{"formula": "CaPd3V4O12", "sg": "Im-3", "xc": "r2SCAN meta-GGA", "ΔE_f [eV atom⁻¹]": -2.0}
{"formula": "LuMg2TaN4", "sg": "C2/c", "xc": "r2SCAN meta-GGA", "ΔE_f [eV atom⁻¹]": -1.5}
{"formula": "La2Ni3As4", "sg": "C222", "xc": "r2SCAN meta-GGA", "ΔE_f [eV atom⁻¹]": -1.0}
{"formula": "CsAgF6", "sg": "R-3", "xc": "r2SCAN meta-GGA", "ΔE_f [eV atom⁻¹]": -1.5}
{"formula": "LaRhBiSb", "sg": "P4/nmm", "xc": "r2SCAN meta-GGA", "ΔE_f [eV atom⁻¹]": -0.9}
{"formula": "LaRu2B2", "sg": "Fddd", "case": "no spin", "xc": "r2SCAN meta-GGA", "ΔE_f [eV atom⁻¹]": -0.6}
{"formula": "PaOF3", "sg": "C2/c", "xc": "r2SCAN meta-GGA", "ΔE_f [eV atom⁻¹]": -4.0}
{"formula": "Ti2PTe2", "sg": "P-3m1", "xc": "r²SCAN+D4", "ΔE_f [eV atom⁻¹]": -1.0}
{"formula": "LiBaTaO4", "sg": "P4/nmm", "xc": "r2SCAN meta-GGA", "ΔE_f [eV atom⁻¹]": -3.0}
{"formula": "Mn2ZrSi4O12", "sg": "P4/nbm", "xc": "r²SCAN+U+rVV10", "ΔE_f [eV atom⁻¹]": -3.0}
{"formula": "BiNbSe2Br5", "sg": "F222", "xc": "r²SCAN+D4", "ΔE_f [eV atom⁻¹]": -0.8}
{"formula": "CsSb3F10", "sg": "C2/m", "xc": "r²SCAN+rVV10", "ΔE_f [eV atom⁻¹]": -2.6}
{"formula": "calcite-type SrCO3", "sg": "R-3c", "xc": "r2SCAN meta-GGA", "ΔE_f [eV atom⁻¹]": -2.4, "experimental value": "SrCO3 (Pnma): formation enthalpy = -1220.1 kJ/mol (298 K)"}
{"formula": "ordered Rb0.2K0.8Cl", "sg": "Pmmm", "xc": "r²SCAN+rVV10", "ΔE_f [eV atom⁻¹]": -2.2}
{"formula": "Ba2MnTiO6", "sg": "Fm-3m", "xc": "r²SCAN+U", "ΔE_f [eV atom⁻¹]": -2.9}
{"formula": "OsAsTe", "sg": "P21/c", "xc": "r2SCAN meta-GGA", "ΔE_f [eV atom⁻¹]": -0.3}
{"formula": "KMn2F7", "sg": "C2/c", "xc": "r²SCAN+U", "ΔE_f [eV atom⁻¹]": -2.9}
{"formula": "Li2MnCl4", "sg": "Cmmm", "xc": "r²SCAN+rVV10", "ΔE_f [eV atom⁻¹]": -1.9}
{"formula": "MgZnP4", "sg": "P21/c", "xc": "r²SCAN+rVV10", "ΔE_f [eV atom⁻¹]": -0.4}
{"formula": "AgCo2CrSe4", "sg": "C2/m", "xc": "r2SCAN meta-GGA", "ΔE_f [eV atom⁻¹]": -0.4}
{"formula": "Mn2CrTcO6", "sg": "P1", "xc": "r²SCAN+U", "ΔE_f [eV atom⁻¹]": -2.0}
{"formula": "BeIF", "sg": "P21/c", "xc": "r²SCAN+rVV10", "ΔE_f [eV atom⁻¹]": -2.1}
{"formula": "Hg2PO3F", "sg": "Ibam", "xc": "r²SCAN+rVV10", "ΔE_f [eV atom⁻¹]": -1.7}
{"formula": "NiFeOF3", "sg": "P21", "xc": "r²SCAN+U", "ΔE_f [eV atom⁻¹]": -2.2}
{"formula": "SiN", "sg": "Cmc21", "xc": "DFT (PBE)", "ΔE_f [eV atom⁻¹]": -0.8}
{"formula": "CsLiBi2S4", "sg": "Cmcm", "xc": "DFT (PBE)", "ΔE_f [eV atom⁻¹]": -0.8}
{"formula": "Ni3SnSiP", "sg": "Cmc21", "xc": "r2SCAN meta-GGA", "ΔE_f [eV atom⁻¹]": -0.4}
{"formula": "Sr3Fe2TeO9", "sg": "P-3m1", "xc": "r²SCAN+U", "ΔE_f [eV atom⁻¹]": -2.4}
{"formula": "LiVS2", "sg": "P-3m1", "xc": "DFT (PBE)", "ΔE_f [eV atom⁻¹]": -1.1}
{"formula": "LiMn2O2(AsO4)", "sg": "P-1", "xc": "r²SCAN+U", "ΔE_f [eV atom⁻¹]": -1.9}
{"formula": "Cs3CuBi2", "sg": "C2/m", "xc": "r2SCAN meta-GGA", "ΔE_f [eV atom⁻¹]": -0.3}
{"formula": "ScU2B3N3", "sg": "Cmcm", "xc": "r2SCAN meta-GGA", "ΔE_f [eV atom⁻¹]": -1.3}